1. CdBe<sub>2</sub>HgSe<sub>4</sub> (I-42m): r2SCAN meta-GGA V/N 22.6 Å3/atom
2. LaFCl2 (P63/mmc), +1.6% biaxial strain in the (0001) plane: HSE06+D3 lattice constant a 4.224 Å, cell length c 12.96 Å, calculated density 3.793 g/cm^3, average distance from each atom to its closest neighbor 2.719 Å, minimum first-shell distance around Cl 2.998 Å, longest Cl–neighbour distance in the first coordination sphere 2.998 Å
3. ZnNbF<sub>6</sub> (Fm-3m): DFT (PBEsol) G<sub>H</sub> 30.58 GPa, E<sub>Hill</sub> 82.52 GPa, elastic stiffness coefficient c<sub>11</sub> 193.6 GPa, elastic stiffness coefficient c<sub>12</sub> 40.25 GPa, elastic stiffness coefficient c<sub>44</sub> 14.67 GPa, isotropic Poisson ratio (VRH) 0.349
4. Ga<sub>7</sub>P<sub>2</sub>As<sub>3</sub>Sb<sub>2</sub> (Cm): DFT (PBEsol) V/N 23.4 Å3/atom